DFT results

F at the Σ7 (321)[-111] STGB of bcc Mo, one solute atom per 0.93 nm² | RPBE (remark: the same calculation in r2SCAN missed its lab check) | lowest segregation energy, referenced to a substitutional site in bulk Mo (negative values favour segregation): -2.40 eV